* huntite-type TmAl<sub>3</sub>B<sub>4</sub>O<sub>12</sub>: hybrid DFT (HSE06) calculated gap between the highest occupied and lowest unoccupied levels 4.618 eV, maximum site-projected spin moment 1.963 μ_B
* monoclinic SrVP<sub>2</sub>O<sub>8</sub> in No. 12, neutral strontium vacancy, 48-atom cell: HISS calculated gap between the highest occupied and lowest unoccupied levels 2.107 eV, net spin magnetisation per cell 2 μ_B, maximum site-projected spin moment 0.832 μ_B
* triclinic RbAuS<sub>2</sub>O<sub>8</sub> in No. 2, neutral oxygen vacancy (site 2 of 4), 36-atom cell: DFT (r2SCAN) calculated gap between the highest occupied and lowest unoccupied levels 2.110 eV
* chalcopyrite-type CuPN<sub>2</sub>, tin replacing phosphorus, 1 in 10: DSH calculated gap between the highest occupied and lowest unoccupied levels 2.876 eV, net spin magnetisation per cell 1 μ_B, maximum site-projected spin moment 0.860 μ_B
* stannite Cu2HgSnSe4 in I-42m, Pd substituting for Cu, 1 in 8: vdW-DF2 calculated gap between the highest occupied and lowest unoccupied levels 0.000 eV
* monoclinic ScAl<sub>2</sub>B<sub>3</sub>N<sub>6</sub> in No. 8, oxygen replacing nitrogen (site 3 of 6), 16.7% O: mTASK calculated gap between the highest occupied and lowest unoccupied levels 0.917 eV
* trigonal Ga<sub>4</sub>Al<sub>2</sub>As<sub>3</sub>Sb<sub>3</sub> in No. 156, neutral gallium-on-arsenic antisite defect (site 3 of 3), 36-atom cell: r²SCAN+rVV10 calculated gap between the highest occupied and lowest unoccupied levels 0.000 eV
* trigonal W<sub>2</sub>Mo<sub>2</sub>S<sub>5</sub>Te<sub>3</sub> in No. 156, scandium replacing tungsten (next to 6 S), 1 in 6: HSEsol calculated gap between the highest occupied and lowest unoccupied levels 0.000 eV
* ScAsS in P4/nmm, neutral S-on-As antisite, 48-atom cell: hybrid DFT (HSE06) calculated gap between the highest occupied and lowest unoccupied levels 0.000 eV
* monoclinic MgScSnN<sub>3</sub> in No. 9, carbon replacing nitrogen (next to 1 Mg, 2 Sc and 1 Sn), 1 in 24: DFT-PBEsol calculated gap between the highest occupied and lowest unoccupied levels 0.307 eV
* trigonal Hf<sub>2</sub>ZrS<sub>4</sub>Se<sub>2</sub> in No. 164, neutral zirconium interstitial, 36-atom cell: HSE06+D3(BJ) calculated gap between the highest occupied and lowest unoccupied levels 0.000 eV
* orthorhombic ordered Hg<sub>0.6</sub>Zn<sub>0.4</sub>Te in No. 22, aluminum replacing zinc, 1 in 6: r²SCAN+D3(BJ)-ATM calculated gap between the highest occupied and lowest unoccupied levels 0.000 eV
* monoclinic Cu<sub>2</sub>CrGaO<sub>4</sub> in No. 12, lead replacing copper, 1 in 8: hybrid DFT (HSE06) calculated gap between the highest occupied and lowest unoccupied levels 0.000 eV
* orthorhombic FeSb<sub>4</sub> in No. 20, neutral interstitial nitrogen atom, 30-atom cell: r²SCAN+rVV10 calculated gap between the highest occupied and lowest unoccupied levels 0.163 eV
* SnMoSe<sub>4</sub>, tellurium replacing selenium (next to 2 Mo and 1 Sn) in a sheet, 1 in 24: hybrid DFT (HSE06) calculated gap between the highest occupied and lowest unoccupied levels 0.000 eV
* tetragonal MgAl<sub>2</sub>Se<sub>4</sub> in No. 121, phosphorus replacing selenium, 1 in 20: PBE0 calculated gap between the highest occupied and lowest unoccupied levels 2.487 eV, net spin magnetisation per cell 1 μ_B, maximum site-projected spin moment 0.469 μ_B
* VNICl<sub>3</sub>, sulfur replacing chlorine (site 3 of 3) in a sheet, 8.33% S: DFT (LDA) calculated gap between the highest occupied and lowest unoccupied levels 0.303 eV
* stannite Cu<sub>2</sub>ZnSiTe<sub>4</sub> in No. 121, lead replacing copper, 1 in 8: DFT-PBEsol calculated gap between the highest occupied and lowest unoccupied levels 0.000 eV
* rhombohedral In<sub>6</sub>AlAs<sub>6</sub>Sb in No. 160: hybrid DFT (HSE06) calculated gap between the highest occupied and lowest unoccupied levels 0.119 eV
* tetragonal InGa<sub>4</sub>BAs<sub>6</sub> in No. 115, neutral boron-on-arsenic antisite defect (next to 2 Ga and 2 In), 24-atom cell: DFT (r2SCAN) calculated gap between the highest occupied and lowest unoccupied levels 0.000 eV, calculated width of the largest electronic gap close to E<sub>F</sub> 0.214 eV
* triclinic ordered PbS<sub>0.625</sub>Se<sub>0.375</sub> in No. 2, neutral sulfur vacancy (site 1 of 3), 32-atom cell: DFT (r2SCAN) calculated gap between the highest occupied and lowest unoccupied levels 0.185 eV
* trigonal Mg<sub>2</sub>CdZnSe<sub>4</sub> in No. 156, neutral cadmium vacancy, 32-atom cell: DFT (r2SCAN) calculated gap between the highest occupied and lowest unoccupied levels 0.000 eV
* rhombohedral Mg<sub>2</sub>RhBiO<sub>6</sub> in No. 146, cobalt replacing rhodium, 1 in 4: WC calculated gap between the highest occupied and lowest unoccupied levels 0.000 eV
* rhombohedral ordered GaP<sub>0.625</sub>As<sub>0.375</sub> in No. 160, neutral phosphorus vacancy (site 2 of 5), 48-atom cell: r²SCAN+D3(BJ) calculated gap between the highest occupied and lowest unoccupied levels 0.000 eV